Computed values

At the r²SCAN level, the 119Sn Mössbauer parameters of SnVF4 (space group Cmmm, #65) shows an isomer shift (IS) at the Sn site relative to CaSnO3 or SnO2 of 4.54 mm/s, a Mössbauer quadrupole splitting of tin of 0.11 mm/s, an electric field gradient Vzz at Sn of -1.21 ×10²¹ V/m² and an EFG asymmetry parameter η at the Sn site of 0.91.
According to r²SCAN, the 119Sn Mössbauer parameters of Ni9Sn2S2 (space group I-4m2, #119) has an isomer shift (IS) at the Sn site relative to CaSnO3 or SnO2 of 1.35 mm/s, a Mössbauer quadrupole splitting of tin of 0.10 mm/s, an electric field gradient Vzz at Sn of -1.10 ×10²¹ V/m² and an EFG asymmetry parameter η at the Sn site of 0.86.
At the r²SCAN level, the 119Sn Mössbauer parameters of La3Rh8Sn (space group R3m, #160) shows an isomer shift (IS) at the Sn site relative to CaSnO3 or SnO2 of 2.29 mm/s, a Mössbauer quadrupole splitting of tin of 0.17 mm/s, an electric field gradient Vzz at Sn of -2.02 ×10²¹ V/m² and an EFG asymmetry parameter η at the Sn site of 0.00.
At the r²SCAN level, the 119Sn Mössbauer parameters of BaRhSn2 (space group Cmcm, #63) shows an isomer shift (IS) at the Sn site relative to CaSnO3 or SnO2 of 1.95 mm/s, a Mössbauer quadrupole splitting of tin of -0.74 mm/s, an electric field gradient Vzz at Sn of 8.69 ×10²¹ V/m² and an EFG asymmetry parameter η at the Sn site of 0.43.
At the r²SCAN level, the 119Sn Mössbauer parameters of NbV4Sn (space group F-43m, #216) shows an isomer shift (IS) at the Sn site relative to CaSnO3 or SnO2 of 1.20 mm/s and a Mössbauer quadrupole splitting of tin of 0.00 mm/s.
At the r²SCAN level, the 119Sn Mössbauer parameters of HfPdSn (space group P63mc, #186) shows an isomer shift (IS) at the Sn site relative to CaSnO3 or SnO2 of 1.47 mm/s, a Mössbauer quadrupole splitting of tin of -0.54 mm/s, an electric field gradient Vzz at Sn of 6.46 ×10²¹ V/m² and an EFG asymmetry parameter η at the Sn site of 0.00.
At the r²SCAN level, the 119Sn Mössbauer parameters of CrSnF5 (space group Immm, #71) shows an isomer shift (IS) at the Sn site relative to CaSnO3 or SnO2 of 4.59 mm/s, a Mössbauer quadrupole splitting of tin of 0.60 mm/s, an electric field gradient Vzz at Sn of 6.26 ×10²¹ V/m² and an EFG asymmetry parameter η at the Sn site of 0.99.
According to r²SCAN, the 119Sn Mössbauer spectrum of Sc2MgSn2 (space group P4/mbm) has an isomer shift (IS) at the Sn site relative to CaSnO3 or SnO2 of 1.83 mm/s, a Mössbauer quadrupole splitting of tin of -1.29 mm/s, an electric field gradient Vzz at Sn of 14.1 ×10²¹ V/m² and an EFG asymmetry parameter η at the Sn site of 0.78.
At the r2SCAN+rVV10 level, the 119Sn Mössbauer parameters of K3PaSn2Te6 (space group C2/m, #12) shows an isomer shift (IS) at the Sn site relative to CaSnO3 or SnO2 of 3.67 mm/s, a Mössbauer quadrupole splitting of tin of 0.13 mm/s, an electric field gradient Vzz at Sn of -1.61 ×10²¹ V/m² and an EFG asymmetry parameter η at the Sn site of 0.08.
According to r²SCAN, the 119Sn Mössbauer parameters of NiSnS (space group P213, #198) has an isomer shift (IS) at the Sn site relative to CaSnO3 or SnO2 of 2.36 mm/s, a Mössbauer quadrupole splitting of tin of -1.58 mm/s, an electric field gradient Vzz at Sn of 19.0 ×10²¹ V/m² and an EFG asymmetry parameter η at the Sn site of 0.00.
According to r²SCAN, the 119Sn Mössbauer parameters of Au6Zn5Sn (space group P2/m, #10) has an isomer shift (IS) at the Sn site relative to CaSnO3 or SnO2 of 2.09 mm/s, a Mössbauer quadrupole splitting of tin of 0.58 mm/s, an electric field gradient Vzz at Sn of -6.80 ×10²¹ V/m² and an EFG asymmetry parameter η at the Sn site of 0.40.
According to r²SCAN, the 119Sn Mössbauer parameters of Ti2Rh9Sn (space group P4/mmm, #123) has an isomer shift (IS) at the Sn site relative to CaSnO3 or SnO2 of 1.50 mm/s, a Mössbauer quadrupole splitting of tin of -0.25 mm/s, an electric field gradient Vzz at Sn of 2.98 ×10²¹ V/m² and an EFG asymmetry parameter η at the Sn site of 0.00.
At the r2SCAN+rVV10 level, the 119Sn Mössbauer parameters of Sr2SnS4 (space group Ama2, #40) shows an isomer shift (IS) at the Sn site relative to CaSnO3 or SnO2 of 1.29 mm/s, a Mössbauer quadrupole splitting of tin of -0.34 mm/s, an electric field gradient Vzz at Sn of 3.97 ×10²¹ V/m² and an EFG asymmetry parameter η at the Sn site of 0.52.
According to r²SCAN, the 119Sn Mössbauer parameters of CaRhSn (space group P-62m, #189) has an isomer shift (IS) at the Sn site relative to CaSnO3 or SnO2 of 1.79 mm/s, a Mössbauer quadrupole splitting of tin of 0.68 mm/s, an electric field gradient Vzz at Sn of -8.23 ×10²¹ V/m² and an EFG asymmetry parameter η at the Sn site of 0.02.
At the r²SCAN level, the 119Sn Mössbauer spectrum of Hf5CuSn3 (space group P63/mcm) shows an isomer shift (IS) at the Sn site relative to CaSnO3 or SnO2 of 1.61 mm/s, a Mössbauer quadrupole splitting of tin of -0.70 mm/s, an electric field gradient Vzz at Sn of 7.78 ×10²¹ V/m² and an EFG asymmetry parameter η at the Sn site of 0.74.
At the r2SCAN+rVV10 level, the 119Sn Mössbauer parameters of SnGeTe2 (space group R3m, #160) shows an isomer shift (IS) at the Sn site relative to CaSnO3 or SnO2 of 3.30 mm/s, a Mössbauer quadrupole splitting of tin of 0.54 mm/s, an electric field gradient Vzz at Sn of -6.50 ×10²¹ V/m² and an EFG asymmetry parameter η at the Sn site of 0.00.
At the r²SCAN level, the 119Sn Mössbauer parameters of Mg2Rh4AlSn (space group P4/mmm, #123) shows an isomer shift (IS) at the Sn site relative to CaSnO3 or SnO2 of 1.25 mm/s, a Mössbauer quadrupole splitting of tin of -0.09 mm/s, an electric field gradient Vzz at Sn of 1.08 ×10²¹ V/m² and an EFG asymmetry parameter η at the Sn site of 0.00.
At the r²SCAN level, the 119Sn Mössbauer parameters of UAuSn (space group P63/mmc, #194) shows an isomer shift (IS) at the Sn site relative to CaSnO3 or SnO2 of 1.72 mm/s, a Mössbauer quadrupole splitting of tin of 0.32 mm/s, an electric field gradient Vzz at Sn of -3.75 ×10²¹ V/m² and an EFG asymmetry parameter η at the Sn site of 0.31.
At the r²SCAN level, the 119Sn Mössbauer parameters of ScSnH (space group P-6m2, #187) shows an isomer shift (IS) at the Sn site relative to CaSnO3 or SnO2 of 2.23 mm/s, a Mössbauer quadrupole splitting of tin of 2.65 mm/s, an electric field gradient Vzz at Sn of -32.0 ×10²¹ V/m² and an EFG asymmetry parameter η at the Sn site of 0.00.
At the r²SCAN level, the 119Sn Mössbauer spectrum of Cu2AuSnSe4 (space group I-42m) shows an isomer shift (IS) at the Sn site relative to CaSnO3 or SnO2 of 1.97 mm/s, a Mössbauer quadrupole splitting of tin of 0.21 mm/s, an electric field gradient Vzz at Sn of -2.57 ×10²¹ V/m² and an EFG asymmetry parameter η at the Sn site of 0.00.
At the r2SCAN+rVV10 level, the 119Sn Mössbauer spectrum of BeSnSb2 (space group I-42d) shows an isomer shift (IS) at the Sn site relative to CaSnO3 or SnO2 of 1.94 mm/s, a Mössbauer quadrupole splitting of tin of -0.07 mm/s, an electric field gradient Vzz at Sn of 0.90 ×10²¹ V/m² and an EFG asymmetry parameter η at the Sn site of 0.00.
According to r²SCAN, the 119Sn Mössbauer parameters of BaNiRhSn2 (space group I-4m2, #119) has an isomer shift (IS) at the Sn site relative to CaSnO3 or SnO2 of 1.89 mm/s, a Mössbauer quadrupole splitting of tin of -1.09 mm/s, an electric field gradient Vzz at Sn of 12.8 ×10²¹ V/m² and an EFG asymmetry parameter η at the Sn site of 0.45.
According to r²SCAN, the 119Sn Mössbauer spectrum of CaAg2SnF8 (space group P2/m) has an isomer shift (IS) at the Sn site relative to CaSnO3 or SnO2 of -0.21 mm/s, a Mössbauer quadrupole splitting of tin of -1.11 mm/s, an electric field gradient Vzz at Sn of 13.4 ×10²¹ V/m² and an EFG asymmetry parameter η at the Sn site of 0.12.
At the r²SCAN level, the 119Sn Mössbauer parameters of CaRu2Sn2B (space group P4/mmm, #123) shows an isomer shift (IS) at the Sn site relative to CaSnO3 or SnO2 of 1.69 mm/s, a Mössbauer quadrupole splitting of tin of -0.25 mm/s, an electric field gradient Vzz at Sn of 3.03 ×10²¹ V/m² and an EFG asymmetry parameter η at the Sn site of 0.00.